| compound | symmetry | theory | alloy formation enthalpy from the Cmcm parent compounds Sr2TaNO3 and Sr2SbNO3 [meV per atom] |
|---|---|---|---|
| Sr4TaSbN2O6 | Amm2 | DFT-r2SCAN | -28.52 |